DFT results

compound & space group & case & functional & result \\
\hline
rhombohedral Ag$_5$Al$_3$ & R3m, No. 160 & gallium on the aluminum site (site 1 of 3), sublattice concentration 1/12 & DFT (r2SCAN) & density of states N(E) averaged over approximately E$_F$ ± 0.4 eV 0.262 states/eV per atom \\
rhombohedral La$_2$PtPd & R$\bar{3}$m, No. 166 & - & r²SCAN+SOC & calculated band gap 0.0 eV \\
tetragonal Ge & P4$_2$/mnm, No. 136 & neutral single vacancy (site 1 of 2), 48-atom supercell & DFT (r2SCAN) & average outward displacement of the defect's nearest neighbors -0.142 Å; largest atomic shift in the host crystal 0.143 Å \\
Pb3SnSe2Te2 & R3m & - & hybrid DFT (HSE06) & calculated largest energy gap near the Fermi level 0.744 eV; calculated HOMO-LUMO energy gap ΔE$_{HL}$ 0.744 eV \\
orthorhombic BaMgF$_4$ & Cmc2$_1$, No. 36 & copper on the magnesium site, sublattice concentration 1/4 & MS-PBEl & net spin magnetization integrated over the cell 1 μ_B; maximum local spin moment 0.783 μ_B \\
tetragonal SrGa$_6$ & P4/mmm, No. 123 & - & hybrid DFT (HSE06) & density of states N(E) averaged over approximately E$_F$ ± 0.4 eV 0.250 states/eV per atom \\
YTaO4 & Pmn21 & (100) surface, 8.9 Å film & hybrid DFT (HSE06) & ionization potential 6.1 eV \\
orthorhombic ordered In$_{0.2}$Ga$_{0.8}$P$_{0.2}$As$_{0.8}$ & Imm2, No. 44 & (010) face, 4.0 Å slab & hybrid DFT (HSE06) & calculated min. direct gap 2.072 eV \\